Simulation summary

At the HISS level, interstitial H near the interface of Al2O3 on GaN(0001) (2.0 Å into the amorphous Al2O3 from interface 2, the N face, (000-1), of GaN against Al2O3, bonded to 1 O at charge +1, bonded to 2 Al at charge -1) (remark: one site in one model; its depth differs with its charge; the same calculation in HSE06 missed its lab check) shows an E_t − E_v (+1/-1), GaN of 3.04 eV.
According to TASK, a Ga dangling bond (backed by three N) near the interface of SiO2 on the polar faces of GaN (0.7 Å into the GaN from interface 1, the Ga face, (0001), of GaN against SiO2) (remark: one site in one model; one charge is only metastable; the same calculation in HSE06 failed its lab check on Si and SiC) has an E_t − E_v (0/-1), GaN of 3.53 eV.